1. SiH₂I on the Ni/Si-terminated (111) surface of NiSi at an initial I coverage of 5.2 atoms nm⁻², 1.16 nm² cell: rev-vdW-DF2 (remark: an adsorbed state may be short-lived) net Bader charge on the adsorbate -0.07 e, work function change on adsorption -0.07 eV, highest harmonic wavenumber of the adsorbate 2166 cm-1
2. gaseous MoMeF, name: fluoro(methyl)molybdenum: binary-encounter-Bethe (BEB) theory on G0W0 levels//ωB97X-D3(BJ) (remark: not checked against measurements) total electron-impact ionization cross section at 10 eV 0.390 Å², total electron-impact ionization cross section at 12 eV 1.13 Å², total electron-impact ionization cross section at 15 eV 2.36 Å², total electron-impact ionization cross section at 20 eV 4.67 Å², total electron-impact ionization cross section at 30 eV 7.62 Å², total electron-impact ionization cross section at 50 eV 9.92 Å²
3. amorphous gallium zinc oxide with an atomic Ga:Zn ratio of 1:1, O atom (bonded to 3 Ga; 3.87 Å from the defect) at interstitial H (charge -1; as a hydroxyl; nearest metals Zn at 2.5 Å, Ga at 2.5 Å, Zn at 2.5 Å, Ga at 2.6 Å and Ga at 3.0 Å): LAK on r2SCAN geometries (remark: such values missed their lab check; a learned potential made the glass; metals trap two of the electrons; includes a lasting rearrangement of the glass) quadrupole coupling C_Q of ¹⁷O 4.44 MHz
4. clean (0001) surface of β-Si₃N₄, Zr atom (bonded to 3 N and C, and to 3 N of the surface) of intact adsorbed ZrCp(NMe2)3, coverage 0.67 per nm²: HSE06 ΔSCF on r2SCAN+rVV10 geometries (remark: its lab check passed, but had no case like this; the surface is metastable, as it has a lower form; partly dissociated, with a bond stretched by over 18%; its calibration, in a metal, may not carry over; less sure, as electrons probably drifted into a level that the hole pulls down; less sure for a transition metal in a compound) core-level Zr 3d5/2 binding energy (from the vacuum level of the adsorbate-free surface, calibrated to one measured line) 187.20 eV
5. theta-Al₂O₃, hafnium-for-aluminum substitution paired with a hafnium-for-aluminum substitution, charge +1, spin 1/2, on the Al site with 6 O at a mean 1.93 Å and the Al site with 6 O at a mean 1.93 Å, about Cs symmetry, nucleus: Al with 4 O at 1.74 to 1.78 Å, 3.28 Å from the atom with the most spin, mean of 2 alike: hybrid DFT (HSE06) (remark: the sign means little, as η is near 1) quadrupole coupling eQVzz/h of ²⁷Al 8.32 MHz, field-gradient asymmetry η 0.92
6. amorphous indium gallium oxide with an atomic In:Ga ratio of 1:2, Ga atom (bonded to 4 O; 3.83 Å from the defect) at an O vacancy holding one H (charge -1; as H on metal; the missing O was bonded to 1 In and 2 Ga; nearest metals Ga at 1.5 Å, In at 1.6 Å, Ga at 2.3 Å, Ga at 3.3 Å and In at 3.4 Å): DFT (r2SCAN) (remark: not checked against measurements; a learned potential made the glass; metals trap two of the electrons, and in HSE06 such forms are almost never as stable as charge +1; without the cell's charged background, about 0.2 eV higher per unit of positive charge; with the core hole its sign may differ) initial-state Ga 1s binding-energy shift (relative to its element's mean in the defect-free film) -0.07 eV, initial-state Ga 1s binding-energy shift (relative to the same atom without the defect) 0.05 eV
7. GaN, cadmium-for-gallium substitution paired with a cadmium-for-gallium substitution, charge -1, spin 1/2, about Cs symmetry, nucleus: Cd with 4 N at 2.15 to 2.19 Å, part of the defect, 2.19 Å from the atom with the most spin, the lower in isotropic coupling's size of 2 such: r2SCAN on HSE06 geometries net spin on the atom (in its Voronoi cell) 0.032 electrons
8. aqueous cleavage of the Si-O bond of Si(OH)2-O in the ring Si(OH)2O(SiH2O)4 (a cluster model of SiO2) by two HF, 3 further explicit waters, etchant at 1 mol/L, its parts already together, associative path: ωB97M-V/SMD//B3LYP-D4 (remark: this method missed its lab check) gas-phase electronic part of the Gibbs energy barrier at 25 °C -19.2 kJ/mol, continuum solvation part of the Gibbs energy barrier at 25 °C 0.6 kJ/mol, zero-point part of the Gibbs energy barrier at 25 °C 9.9 kJ/mol, thermal enthalpy part of the Gibbs energy barrier at 25 °C -1.9 kJ/mol, entropic (-TΔS) part of the Gibbs energy barrier at 25 °C 61.1 kJ/mol
9. non-crystalline In–Ga–Zn oxide with [In]:[Ga]:[Zn] = 2:1:3, In atom (bonded to 5 O and 1 H; to 6 O without the defect; 1.82 Å from the defect) at interstitial H (charge -1; as H on metal; nearest metals Zn at 1.7 Å, In at 1.8 Å, Zn at 2.7 Å, Zn at 2.8 Å and Zn at 3.0 Å): LAK on r2SCAN geometries (remark: such values missed their lab check, which had only other elements; a learned potential made the glass; usually not the lowest form at this charge; includes a lasting rearrangement of the glass; the sign means little, as η is near 1) quadrupole coupling C_Q of ¹¹⁵In -218 MHz
10. the aqueous cleavage of the Si-Si bond of SiH3-SiH3 (a cluster model of silicon) by water, no further explicit waters, etchant at 1 mol/L, direct path with no adduct: B3LYP-D4/C-PCM (remark: this method missed its lab check) Gibbs energy rise at 25 °C (between the two points that set ωB97M-V's barrier) 189.7 kJ/mol
11. Sn_Ru in a-Ru₇₂B₂₈, mean over sites: DFT (r2SCAN) (remark: not checked against measurements; a learned potential made the glass; only 1 site gave a value; sites were chosen for an easy hop of the host's atom) barrier to hop into a neighbouring Ru vacancy 0.53 eV
12. Cu (Fm3̄m, no. 225), Co impurity on the (100) surface, unreconstructed, with the step along [011], on the vicinal (9 -1 1) surface with terraces 11.4 Å wide, one Co per 7.6 Å of step, with Co in place of a step-edge Cu atom: DFT-PBEsol height above the unrelaxed step edge -0.16 Å, offset from the unrelaxed step edge towards the lower terrace -0.09 Å, shortest Co-Cu distance 2.40 Å